DFT results

Compound  Space group  Case  Functional  Remark  Result  experiment
Fr₂MoOCl₅  I4mm  (1 0 0) slab, slab thickness = 7.3 Å  PBEsol+SOC  -  magnetization M 0.1 μB/atom  -
Na₂AcYSe₄  P2/m  Pb(Na) center (site 1 of 2), 1/8 substitution  rSCAN  doubtful: it includes the strain energy of another functional's geometry  ΔE_sub 2.7 eV  -
LiScI₄  C2/m  two-dimensional structure, N = 4 layers  LDA  doubtful  reciprocal of the direction-averaged inverse hole effective mass 0.608 m₀  -
MgHg2Se3  Imm2  -  SevenNet-0 (machine-learned potential)  -  formation energy -0.5 eV per atom  -
LaTa₂N₄  Cmcm  Hf(La) center, 1/6 substitution  r2SCAN  -  ΔE_sub 0.8 eV  -
CsNaHgS2  C2/m  neutral Na interstitial, 30-atom cell, from the pure elements  vdW-DF3-opt2  -  formation energy 0.6 eV  -
ordered InTe₀.₅Se₀.₅  Cm  two-dimensional structure, 1-layer slab  r2SCAN+D3(BJ)  doubtful  electron affinity (EA) 3.7 eV  -
pyrite-type lithium superoxide  -  -  BEEF-vdW  -  N(E) within ~0.4 eV of E_F 1.307 states/eV per atom  -
KTlSe₃  Cmc2₁  (1 1 0) slab, slab thickness = 18.0 Å  PBEsol+D3  -  ionisation energy 4.7 eV  -
Hf₄Zr₂FeAs₂  Amm2  -  vdW-DF-cx  -  V/N 18 A^3/atom  -
MoSeTe  P63mc  sheet, 2 layers  r2SCAN+D3(BJ)  doubtful  electron affinity (EA) 3.5 eV  -
magnesium monoxide  P3m1  -  DD-RSH-CAM  -  calculated maximum gap around the Fermi energy 7.468 eV; calculated highest occupied to lowest unoccupied eigenvalue gap 7.468 eV  MgO (magnesia, Fm-3m): band gap 7.8 eV